Calculated properties

1. SrNi2In3 in #63: r²SCAN R(450 nm) 52 %, R(550 nm) 47 %, R(633 nm) 51 %, R(650 nm) 51 %
2. Bi2SbSe4 in C2/m, 121Sb Mössbauer spectrum: r²SCAN+rVV10 Sb IS vs. InSb -6.70 mm/s, signed quadrupole coupling constant (QCC) of Sb 11.26 mm/s, electric field gradient V_zz at Sb -25.7 ×10²¹ V/m², asymmetry parameter of the electric field gradient at Sb 0.03
3. Cs2TlZrOF5 in #107: r²SCAN electron occupation of the 5p subshell per cesium atom 5.9, barycentre of the filled part of the Cs 5p band referenced to the valence band edge E_v -7.23 eV, electron occupation of the 6s subshell per thallium atom 1.8, barycentre of the filled part of the Tl 6s band referenced to the valence band edge E_v -2.63 eV, electron occupation of the 6p subshell per thallium atom 0.5, barycentre of the filled part of the Tl 6p band referenced to the valence band edge E_v -3.81 eV
4. C15H18O2S in P21: r²SCAN+rVV10 hole mass along the b-axis 2.7 m₀, hole effective mass along a 7.4 m₀
5. La2Pt4CuSb3 in #115: r²SCAN electron occupation of the 3d subshell per copper atom 9.8, barycentre of the filled part of the Cu 3d band referenced to the Fermi energy -2.48 eV, electron occupation of the 5s subshell per antimony atom 1.5, barycentre of the filled part of the Sb 5s band referenced to the Fermi energy -10.47 eV, electron occupation of the 5p subshell per antimony atom 3.4, barycentre of the filled part of the Sb 5p band referenced to the Fermi energy -4.16 eV
6. Mg2Co3Zn in #166: r²SCAN L* (CIELAB colour) 80, CIELAB a* 4, colour coordinate b* 2, CIELAB chroma C* 5
7. Hf3Zr3CrBi2 in #189: r²SCAN electron occupation of the 6s subshell per bismuth atom 1.6, barycentre of the filled part of the Bi 6s band referenced to the Fermi energy -11.90 eV, electron occupation of the 6p subshell per bismuth atom 3.6, barycentre of the filled part of the Bi 6p band referenced to the Fermi energy -3.62 eV
8. K3Np(PO4)2 in #11: r²SCAN+U electron occupation of the 3p subshell per potassium atom 6.0, barycentre of the filled part of the K 3p band referenced to the valence band edge E_v -13.86 eV, electron occupation of the 6d subshell per neptunium atom 1.1, barycentre of the filled part of the Np 6d band referenced to the valence band edge E_v -5.67 eV, electron occupation of the 5f subshell per neptunium atom 4.2, barycentre of the filled part of the Np 5f band referenced to the valence band edge E_v -0.14 eV
9. Rb2KUBr8 in P2/m: r²SCAN+U shifted to the HSE06 gap static index of refraction (electronic only) 1.76, ε_∞ 3.09, optical constant n at 589 nm 1.63, long-wavelength birefringence 0.072, optical anisotropy Δn (589 nm) 0.172, direct absorption onset at α = 1 μm⁻¹ 1.30 eV
10. Pb2ThCl8 in #8: r²SCAN+rVV10 NN Th–Cl separation 2.74 Å, NN Pb–Cl separation 2.91 Å
11. Ag5SbS4Br2 in Amm2: r²SCAN electron mass parallel to the b-axis 0.19 m₀, m_e* along c 0.28 m₀, effective electron mass in the a direction 0.29 m₀
12. BaAgCuS2 in #67: r²SCAN electric field gradient V_zz at Ag 1.48 ×10²¹ V/m², asymmetry parameter of the electric field gradient at Ag 0.78, electric field gradient V_zz at Ba 4.59 ×10²¹ V/m², asymmetry parameter of the electric field gradient at Ba 0.14, abs(C_Q) for Ba 26.2 MHz, highest Ba NQR frequency 13.1 MHz
13. EuAcMg2 in #123: r²SCAN electric field gradient V_zz at Eu 0.61 ×10²¹ V/m², asymmetry parameter of the electric field gradient at Eu 0.00, abs(C_Q) for Eu 13.4 MHz, highest Eu NQR frequency 4.03 MHz, electric field gradient V_zz at Ac -0.91 ×10²¹ V/m², asymmetry parameter of the electric field gradient at Ac 0.00
14. YAcF6 in #84: r²SCAN effective mass of electrons 0.62 m₀
15. RbKCd2Br6 in #15: r²SCAN+rVV10 avg. Bader charge (Rb) 0.83 e, avg. Bader charge (K) 0.85 e, avg. Bader charge (Cd) 1.07 e, avg. Bader charge (Br) -0.64 e
16. K2AgTaSe4 in #70: r²SCAN+rVV10 electric field gradient V_zz at Ta -5.68 ×10²¹ V/m², asymmetry parameter of the electric field gradient at Ta 0.05, abs(C_Q) for Ta 435 MHz, highest Ta NQR frequency 93.3 MHz, electric field gradient V_zz at Se 10.9 ×10²¹ V/m², asymmetry parameter of the electric field gradient at Se 0.28